Compound & Symmetry & Theory & Result \\
\hline
wurtz-kesterite Li$_2$ZnSnSe$_4$ & - & r2SCAN & electron occupation of the 3d subshell per zinc atom 10; Zn 3d-band center vs. VBM (occupied states) -6.00 eV; electron occupation of the 5s subshell per tin atom 1.2; Sn 5s-band center vs. VBM (occupied states) -7.65 eV; electron occupation of the 5p subshell per tin atom 2.0; electron occupation of the 4p subshell per selenium atom 4.9 \\
DyZn$_5$ & P6/mmm, hexagonal & r2SCAN & electron occupation of the 5d subshell per dysprosium atom 3.0; centre of gravity of the occupied Dy 5d states with respect to the Fermi energy -2.26 eV; electron occupation of the 3d subshell per zinc atom 10; centre of gravity of the occupied Zn 3d states with respect to the Fermi energy -7.77 eV \\
FrUCl6 & R-3m & r2SCAN+U & electron occupation of the 6d subshell per uranium atom 2.5; electron occupation of the 5f subshell per uranium atom 2.6; U 5f-band center vs. VBM (occupied states) -0.74 eV; electron occupation of the 3p subshell per chlorine atom 5.3; Cl 3p-band center vs. VBM (occupied states) -1.34 eV \\
Y$_5$Rh$_3$ & P$\bar{1}$, triclinic & r2SCAN & electron occupation of the 4d subshell per yttrium atom 1.9; centre of gravity of the occupied Y 4d states with respect to the Fermi energy -2.05 eV; electron occupation of the 4d subshell per rhodium atom 8.5; centre of gravity of the occupied Rh 4d states with respect to the Fermi energy -2.60 eV \\
In & Im$\bar{3}$m, cubic & r2SCAN & electron occupation of the 5s subshell per indium atom 1.3; centre of gravity of the occupied In 5s states with respect to the Fermi energy -4.45 eV; electron occupation of the 5p subshell per indium atom 1.7; centre of gravity of the occupied In 5p states with respect to the Fermi energy -3.56 eV \\
Ti3In5 & P21/m & r2SCAN & electron occupation of the 3d subshell per titanium atom 3.0; centre of gravity of the occupied Ti 3d states with respect to the Fermi energy -1.31 eV; electron occupation of the 5s subshell per indium atom 1.1; centre of gravity of the occupied In 5s states with respect to the Fermi energy -6.04 eV; electron occupation of the 5p subshell per indium atom 2.2; centre of gravity of the occupied In 5p states with respect to the Fermi energy -3.52 eV \\
Ba$_4$LaSe$_5$ & I4/mmm, tetragonal & r2SCAN+rVV10 & electron occupation of the 5p subshell per barium atom 6.0; centre of gravity of the occupied Ba 5p states with respect to the Fermi energy -14.24 eV; electron occupation of the 5d subshell per lanthanum atom 2.0; electron occupation of the 4f subshell per lanthanum atom 0.2; centre of gravity of the occupied La 4f states with respect to the Fermi energy -2.69 eV; electron occupation of the 4p subshell per selenium atom 5.3 \\
Tl2MnCrF6 & I4/mmm & r2SCAN+U & electron occupation of the 3d subshell per chromium atom 4.3; Cr 3d-band center vs. VBM (occupied states) -1.61 eV; electron occupation of the 2p subshell per fluorine atom 5.7; F 2p-band center vs. VBM (occupied states) -5.79 eV \\
Sc$_2$Ni$_2$Ga & Immm, orthorhombic & r2SCAN & electron occupation of the 4p subshell per gallium atom 2.8; centre of gravity of the occupied Ga 4p states with respect to the Fermi energy -2.90 eV \\
C$_2$H$_3$O$_3$PPb & R$\bar{3}$, rhombohedral & r2SCAN+rVV10 & electron occupation of the 2p subshell per carbon atom 3.2; C 2p-band center vs. VBM (occupied states) -3.87 eV; electron occupation of the 3p subshell per phosphorus atom 1.3; P 3p-band center vs. VBM (occupied states) -5.05 eV; electron occupation of the 2p subshell per oxygen atom 5.0; O 2p-band center vs. VBM (occupied states) -2.58 eV \\
K$_2$Li$_2$NpO$_4$ & C2/m, monoclinic & r2SCAN+U & electron occupation of the 2p subshell per oxygen atom 5.0; O 2p-band center vs. VBM (occupied states) -3.01 eV \\
usovite (Ba$_2$CaMgAl$_2$F$_{14}$) & - & r2SCAN & electron occupation of the 5p subshell per barium atom 5.9; Ba 5p-band center vs. VBM (occupied states) -8.54 eV; electron occupation of the 3p subshell per aluminum atom 0.5; Al 3p-band center vs. VBM (occupied states) -3.11 eV; electron occupation of the 2p subshell per fluorine atom 5.8; F 2p-band center vs. VBM (occupied states) -1.61 eV \\
YPt$_2$In$_3$ & P6/mmm, hexagonal & r2SCAN & electron occupation of the 5p subshell per indium atom 2.3; centre of gravity of the occupied In 5p states with respect to the Fermi energy -3.78 eV \\
LaGaN & R$\bar{3}$m, rhombohedral & r2SCAN & electron occupation of the 4p subshell per gallium atom 1.8; centre of gravity of the occupied Ga 4p states with respect to the Fermi energy -3.36 eV; electron occupation of the 2p subshell per nitrogen atom 3.9; centre of gravity of the occupied N 2p states with respect to the Fermi energy -3.35 eV \\
Pd$_4$Pt$_3$Ag & C2/m, monoclinic & r2SCAN & electron occupation of the 4d subshell per palladium atom 9.3; centre of gravity of the occupied Pd 4d states with respect to the Fermi energy -2.62 eV; electron occupation of the 5d subshell per platinum atom 9.0; centre of gravity of the occupied Pt 5d states with respect to the Fermi energy -2.97 eV; electron occupation of the 4d subshell per silver atom 9.8; centre of gravity of the occupied Ag 4d states with respect to the Fermi energy -4.34 eV \\
Au$_5$AlSn$_4$ & P$\bar{1}$, triclinic & r2SCAN & electron occupation of the 5p subshell per tin atom 2.5; centre of gravity of the occupied Sn 5p states with respect to the Fermi energy -3.57 eV \\